crystal & symmetry & case & theory & remark & binding energy to the dislocation (positive if they attract, charge +1) [eV] \\
\hline
Si & #227 & Zr_i at the core of the undissociated 60° dislocation, Burgers vector 1/2⟨110⟩, line along ⟨110⟩, glide plane (111), core structure: glide set, with a 5/7 ring and its core atoms paired along the line, one defect per 15.4 Å of line & DFT (r2SCAN) & this method missed its lab check; the clean dislocation would itself be charged & 1.53 \\